Calculated properties

DFT-r2SCAN predicts that PtSn2 [P21/c] has a lattice constant a of 6.918 Å, a lattice constant b of 6.610 Å, a lattice constant c of 6.905 Å, a density of 10.28 g/cm³, a mean distance to the nearest neighbour of 2.671 Å and a β of the conventional cell of 117.8 °. r²SCAN+D4 predicts that K2MgH3F [Immm] has a hole mass (harmonic mean over directions) of 1.752 m_e. PET-OMat-S (machine-learned potential) predicts that hafnium tantalum silicide (HfTaSi) [Ima2] has a volume of 17.3 Å³ per atom. DFT-HSE06 predicts that a neutral H vacancy in CsNa2H2F [Immm] (30-atom cell, from the pure elements) (remark: doubtful: it includes the strain energy of another functional's geometry) has a defect formation energy of 1.10 eV. DFT-PBEsol gives the (100) facet of barium yttrium nickel oxide (BaY2NiO5) [Immm] (film thickness 3.7 Å) (remark: not the ground state) a surface energy of 1.05 J/m². DFT-PBEsol predicts that the point defect Mo_Nb^0 in niobium molybdenum silicide (Nb2Mo3Si10) [Fmmm] (vs. pure elements, 45 atoms/cell) has a defect formation energy of -0.11 eV. DFT (LDA) gives Sc2S2Te [Immm] a mean electron mass of 0.75 electron masses. DFT (LDA) gives the point defect Vac_Mg^0 (4-fold site) in Mg-Zn-Al compound Mg5Zn4Al4 [P-1] (26 atoms per supercell) a density of states within about 0.4 eV of the Fermi level of 0.387 states/eV per atom.